Calculated properties

## Mo₃CrAl₂C₂ (space group P3m1, trigonal)
LDA results
near-Fermi-level density of states (DOS, window half-width ≈ 0.2 eV): 0.665 states/eV per atom

## Ru₅RhPt₂ (space group P3m1, trigonal), +1.5% uniaxial deformation along [112̄0]
mBEEF results
near-Fermi-level density of states (DOS, window half-width ≈ 0.2 eV): 1.003 states/eV per atom

## TiZrW₂C₄ (space group P2/m, monoclinic)
OFR2 results
near-Fermi-level density of states (DOS, window half-width ≈ 0.2 eV): 0.300 states/eV per atom

## YTi₂Co₃ (space group P4/mmm, tetragonal), at the lattice parameters of YHf₂Co₃
MS2 results
remark: doubtful
near-Fermi-level density of states (DOS, window half-width ≈ 0.2 eV): 0.437 states/eV per atom